Formula	Symmetry	Method	Remark	Formation enthalpy [eV/atom]
hexagonal B2InSb3	No. 187	MACE-MPA-0 (machine-learned potential)	doubtful: it includes the strain energy of another functional's geometry	0.5
trigonal ordered Si0.125Ge0.875	No. 156	SCAN	-	0.0
rhombohedral CoRu3Si8	No. 166	PBE	-	-0.3
orthorhombic HfSiTa	No. 62	AM05	-	-0.8